{"formula": "MoGe glass (atomic ratio Mo:Ge = 79:21)", "xc": "r2SCAN", "remark": "a learned potential made the glass; some cells are partly ordered; this method failed its lab check", "total thermal conductivity at 600 K [W m⁻¹ K⁻¹]": 11.4}
{"formula": "amorphous Ti30Mg28Zr23N19", "xc": "r2SCAN", "remark": "a learned potential made the glass; some cells are partly ordered; this method failed its lab check", "total thermal conductivity at 100 K [W m⁻¹ K⁻¹]": 1.49, "total thermal conductivity at 150 K [W m⁻¹ K⁻¹]": 2.12, "total thermal conductivity at 200 K [W m⁻¹ K⁻¹]": 2.70, "total thermal conductivity at 250 K [W m⁻¹ K⁻¹]": 3.27, "total thermal conductivity at 400 K [W m⁻¹ K⁻¹]": 4.93, "total thermal conductivity at 500 K [W m⁻¹ K⁻¹]": 6.05}
{"formula": "NiTiB glass (atomic ratio Ni:Ti:B = 50:28:22)", "xc": "r2SCAN", "remark": "a learned potential made the glass; this method failed its lab check", "total thermal conductivity at 100 K [W m⁻¹ K⁻¹]": 1.70, "total thermal conductivity at 150 K [W m⁻¹ K⁻¹]": 2.41, "total thermal conductivity at 200 K [W m⁻¹ K⁻¹]": 3.06, "total thermal conductivity at 250 K [W m⁻¹ K⁻¹]": 3.68, "total thermal conductivity at 400 K [W m⁻¹ K⁻¹]": 5.51, "total thermal conductivity at 500 K [W m⁻¹ K⁻¹]": 6.73}
{"formula": "amorphous Mo70Ge30", "xc": "r2SCAN", "remark": "a learned potential made the glass; some cells are partly ordered; this method failed its lab check", "total thermal conductivity at 100 K [W m⁻¹ K⁻¹]": 2.15, "total thermal conductivity at 150 K [W m⁻¹ K⁻¹]": 3.04, "total thermal conductivity at 200 K [W m⁻¹ K⁻¹]": 3.87, "total thermal conductivity at 250 K [W m⁻¹ K⁻¹]": 4.67, "total thermal conductivity at 400 K [W m⁻¹ K⁻¹]": 7.04, "total thermal conductivity at 500 K [W m⁻¹ K⁻¹]": 8.67}
{"formula": "ZrSi glass (atomic ratio Zr:Si = 61:39)", "xc": "r2SCAN", "remark": "a learned potential made the glass; this method failed its lab check", "total thermal conductivity at 600 K [W m⁻¹ K⁻¹]": 7.40}
{"formula": "NiWTaB glass (atomic ratio Ni:W:Ta:B = 50:24:14:12)", "xc": "r2SCAN", "remark": "a learned potential made the glass; this method failed its lab check", "total thermal conductivity at 600 K [W m⁻¹ K⁻¹]": 10.1}
{"formula": "TiAlP glass (atomic ratio Ti:Al:P = 65:17:18)", "xc": "r2SCAN", "remark": "a learned potential made the glass; this method failed its lab check", "total thermal conductivity at 600 K [W m⁻¹ K⁻¹]": 8.02}
{"formula": "TiTaZrP glass (atomic ratio Ti:Ta:Zr:P = 46:15:15:24)", "xc": "r2SCAN", "remark": "a learned potential made the glass; this method failed its lab check", "total thermal conductivity at 600 K [W m⁻¹ K⁻¹]": 8.12}
{"formula": "amorphous Zr5IrN4", "xc": "r2SCAN", "remark": "a learned potential made the glass; this method failed its lab check", "total thermal conductivity at 600 K [W m⁻¹ K⁻¹]": 4.54}
{"formula": "ZrCuAlNi glass (atomic ratio Zr:Cu:Al:Ni = 47:31:13:9)", "xc": "r2SCAN", "remark": "a learned potential made the glass; this method failed its lab check", "total thermal conductivity at 100 K [W m⁻¹ K⁻¹]": 1.90, "total thermal conductivity at 150 K [W m⁻¹ K⁻¹]": 2.66, "total thermal conductivity at 200 K [W m⁻¹ K⁻¹]": 3.39, "total thermal conductivity at 250 K [W m⁻¹ K⁻¹]": 4.10, "total thermal conductivity at 400 K [W m⁻¹ K⁻¹]": 6.20, "total thermal conductivity at 500 K [W m⁻¹ K⁻¹]": 7.61}
{"formula": "WHfNiSi glass (atomic ratio W:Hf:Ni:Si = 75:11:8:6)", "xc": "r2SCAN", "remark": "a learned potential made the glass; some cells are partly ordered; this method failed its lab check", "total thermal conductivity at 100 K [W m⁻¹ K⁻¹]": 1.98, "total thermal conductivity at 150 K [W m⁻¹ K⁻¹]": 2.82, "total thermal conductivity at 200 K [W m⁻¹ K⁻¹]": 3.63, "total thermal conductivity at 250 K [W m⁻¹ K⁻¹]": 4.44, "total thermal conductivity at 400 K [W m⁻¹ K⁻¹]": 6.90, "total thermal conductivity at 500 K [W m⁻¹ K⁻¹]": 8.55}
{"formula": "amorphous Mo54B40P6", "xc": "r2SCAN", "remark": "a learned potential made the glass; this method failed its lab check", "total thermal conductivity at 100 K [W m⁻¹ K⁻¹]": 2.03, "total thermal conductivity at 150 K [W m⁻¹ K⁻¹]": 2.91, "total thermal conductivity at 200 K [W m⁻¹ K⁻¹]": 3.74, "total thermal conductivity at 250 K [W m⁻¹ K⁻¹]": 4.56, "total thermal conductivity at 400 K [W m⁻¹ K⁻¹]": 7.03, "total thermal conductivity at 500 K [W m⁻¹ K⁻¹]": 8.70}
{"formula": "WCa glass (atomic ratio W:Ca = 78:22)", "xc": "r2SCAN", "remark": "a learned potential made the glass; the alloy has partly unmixed; this method failed its lab check", "total thermal conductivity at 100 K [W m⁻¹ K⁻¹]": 1.68, "total thermal conductivity at 150 K [W m⁻¹ K⁻¹]": 2.40, "total thermal conductivity at 200 K [W m⁻¹ K⁻¹]": 3.10, "total thermal conductivity at 250 K [W m⁻¹ K⁻¹]": 3.79, "total thermal conductivity at 400 K [W m⁻¹ K⁻¹]": 5.91, "total thermal conductivity at 500 K [W m⁻¹ K⁻¹]": 7.34}
{"formula": "amorphous WBN (atomic ratio W:B:N = 56:10:34)", "xc": "r2SCAN", "remark": "a learned potential made the glass; this method failed its lab check", "total thermal conductivity at 100 K [W m⁻¹ K⁻¹]": 1.38, "total thermal conductivity at 150 K [W m⁻¹ K⁻¹]": 1.93, "total thermal conductivity at 200 K [W m⁻¹ K⁻¹]": 2.45, "total thermal conductivity at 250 K [W m⁻¹ K⁻¹]": 2.96, "total thermal conductivity at 400 K [W m⁻¹ K⁻¹]": 4.51, "total thermal conductivity at 500 K [W m⁻¹ K⁻¹]": 5.59}
{"formula": "TaCuIrPt glass (atomic ratio Ta:Cu:Ir:Pt = 62:23:8:7)", "xc": "r2SCAN", "remark": "a learned potential made the glass; some cells are partly ordered; this method failed its lab check", "total thermal conductivity at 100 K [W m⁻¹ K⁻¹]": 1.95, "total thermal conductivity at 150 K [W m⁻¹ K⁻¹]": 2.75, "total thermal conductivity at 200 K [W m⁻¹ K⁻¹]": 3.52, "total thermal conductivity at 250 K [W m⁻¹ K⁻¹]": 4.29, "total thermal conductivity at 400 K [W m⁻¹ K⁻¹]": 6.58, "total thermal conductivity at 500 K [W m⁻¹ K⁻¹]": 8.14}
{"formula": "Nb7Ge3 glass", "xc": "r2SCAN", "remark": "a learned potential made the glass; this method failed its lab check", "total thermal conductivity at 100 K [W m⁻¹ K⁻¹]": 1.92, "total thermal conductivity at 150 K [W m⁻¹ K⁻¹]": 2.72, "total thermal conductivity at 200 K [W m⁻¹ K⁻¹]": 3.46, "total thermal conductivity at 250 K [W m⁻¹ K⁻¹]": 4.19, "total thermal conductivity at 400 K [W m⁻¹ K⁻¹]": 6.38, "total thermal conductivity at 500 K [W m⁻¹ K⁻¹]": 7.86}